Computed values

Mg2HfZr2 (space group I4/mmm) by DFT-r2SCAN → width of hyperbolic range 0.00 eV, mean interband ε2 from 800 to 2500 nm 44
Mg6RhIr (space group Pmm2) by DFT-r2SCAN → width of hyperbolic range 0.00 eV, mean interband ε2 from 800 to 2500 nm 36
orthorhombic SrCa3Mg3 (space group No. 65) by DFT-r2SCAN → width of hyperbolic range 0.00 eV, mean interband ε2 from 800 to 2500 nm 24
monoclinic SrPt2GeSb (space group No. 11) by DFT-r2SCAN → width of hyperbolic range 0.00 eV, mean interband ε2 from 800 to 2500 nm 33
tetragonal CaOsSi (space group No. 129) by DFT-r2SCAN → width of hyperbolic range 0.13 eV, mean interband ε2 from 800 to 2500 nm 24
orthorhombic YRuZn2 (space group No. 62) by DFT-r2SCAN → width of hyperbolic range 0.00 eV, mean interband ε2 from 800 to 2500 nm 41
orthorhombic SrAu3Ga3 (space group No. 59) by DFT-r2SCAN → width of hyperbolic range 0.00 eV, mean interband ε2 from 800 to 2500 nm 50
Mg6RhIr2 (space group P-3m1) by DFT-r2SCAN → width of hyperbolic range 0.00 eV, mean interband ε2 from 800 to 2500 nm 30
orthorhombic Ag6Zn6Sn (space group No. 71) by DFT-r2SCAN → width of hyperbolic range 0.00 eV, mean interband ε2 from 800 to 2500 nm 67
orthorhombic Pt6Zn5Al (space group No. 71) by DFT-r2SCAN → width of hyperbolic range 0.00 eV, mean interband ε2 from 800 to 2500 nm 15
monoclinic Hf3Cu4Ga2 (space group No. 12) by DFT-r2SCAN → width of hyperbolic range 0.00 eV, mean interband ε2 from 800 to 2500 nm 39
hexagonal LaCuZn3 (space group No. 194) by DFT-r2SCAN → width of hyperbolic range 0.00 eV, mean interband ε2 from 800 to 2500 nm 44
rhombohedral SrCa2Cu9 (space group No. 166) by DFT-r2SCAN → width of hyperbolic range 0.00 eV, mean interband ε2 from 800 to 2500 nm 47
hexagonal CaGa4Al (space group No. 191) by DFT-r2SCAN → width of hyperbolic range 0.00 eV, mean interband ε2 from 800 to 2500 nm 44
tetragonal Ta5Zn (space group No. 123) by DFT-r2SCAN → width of hyperbolic range 0.00 eV, mean interband ε2 from 800 to 2500 nm 44
monoclinic YMgAu4 (space group No. 12) by DFT-r2SCAN → width of hyperbolic range 0.00 eV, mean interband ε2 from 800 to 2500 nm 23
orthorhombic Y6Ni2Te (space group No. 71) by DFT-r2SCAN → width of hyperbolic range 0.00 eV, mean interband ε2 from 800 to 2500 nm 37
rhombohedral Ca3Pd6PtB2 (space group No. 166) by DFT-r2SCAN → width of hyperbolic range 0.00 eV, mean interband ε2 from 800 to 2500 nm 44
tetragonal Sr2Ir3AgGa4 (space group No. 115) by DFT-r2SCAN → width of hyperbolic range 0.00 eV, mean interband ε2 from 800 to 2500 nm 43
hexagonal Pt2SbTe2 (space group No. 194) by r2SCAN+rVV10 → width of hyperbolic range 0.00 eV, mean interband ε2 from 800 to 2500 nm 44
monoclinic Au5Zn2Ga2 (space group No. 12) by DFT-r2SCAN → width of hyperbolic range 0.00 eV, mean interband ε2 from 800 to 2500 nm 50
hexagonal MgAl2 (space group No. 194) by DFT-r2SCAN → width of hyperbolic range 0.00 eV, mean interband ε2 from 800 to 2500 nm 107
monoclinic Zr4Pd3Pt (space group No. 6) by DFT-r2SCAN → width of hyperbolic range 0.00 eV, mean interband ε2 from 800 to 2500 nm 37
Mg2Rh3Zn (space group Cmmm) by DFT-r2SCAN → width of hyperbolic range 0.00 eV, mean interband ε2 from 800 to 2500 nm 19
tetragonal ScPdZn (space group No. 107) by DFT-r2SCAN → width of hyperbolic range 0.00 eV, mean interband ε2 from 800 to 2500 nm 19
Cu6Zn8Si (space group R-3) by DFT-r2SCAN → width of hyperbolic range 0.00 eV, mean interband ε2 from 800 to 2500 nm 41
tetragonal Mg3ZnIn12 (space group No. 123) by DFT-r2SCAN → width of hyperbolic range 0.00 eV, mean interband ε2 from 800 to 2500 nm 95
tetragonal Mg2SnBi (space group No. 123) by r2SCAN+rVV10 → width of hyperbolic range 0.00 eV, mean interband ε2 from 800 to 2500 nm 14
Ca2IrAgN (space group P4/mmm) by DFT-r2SCAN → width of hyperbolic range 0.00 eV, mean interband ε2 from 800 to 2500 nm 15
LaFeAl5 (space group P4/mmm) by DFT-r2SCAN → width of hyperbolic range 0.00 eV, mean interband ε2 from 800 to 2500 nm 40
rhombohedral ZrAgB (space group No. 160) by DFT-r2SCAN → width of hyperbolic range 0.00 eV, mean interband ε2 from 800 to 2500 nm 53
monoclinic Sc6Ge2AsTe3 (space group No. 12) by DFT-r2SCAN → width of hyperbolic range 0.00 eV, mean interband ε2 from 800 to 2500 nm 7.4